Simulation summary

| Compound | System | Theory | Remark | Mean energy change per antisite atom on segregation from a substitutional site in bulk NiAl (negative if bound) [eV] |
|---|---|---|---|---|
| Ni-site Al at a CsCl-type NiAl asymmetrical GB (Σ75, (3 -4 0)/(2 -11 10), 52.2°) | lowest arrangement found, 3.25 antisite atoms per nm² | r²SCAN | not checked against measurements | -1.39 |